Computed values

1. Ni1 Te1 [R3̄m], nanosheet, 1 layer thick: LDA DOS near E_F (about ±0.2 eV) 0.801 states/eV per atom
2. ordered Hf₀.₅Zr₀.₅Si [P2₁/m]: WC DOS near E_F (about ±0.2 eV) 0.245 states/eV per atom